Computed values

ordered ZrSe<sub>1.5</sub>Te<sub>0.5</sub> (Cm, no. 8)
functional: HSE06+D3
calculated minimum direct band gap: 0.527 eV

BSe, neutral B-on-Se antisite in a sheet, 36-atom cell
functional: HSE06
remark: doubtful
work function: 6.2 eV

RaSr2F6 (I4/mmm), (100) surface, 4.2 Å film
functional: HSE12
calculated minimum direct band gap: 7.915 eV

CuBSSe (I2<sub>1</sub>2<sub>1</sub>2<sub>1</sub>, no. 24)
functional: PBEsol
calculated bandgap energy: 1.5 eV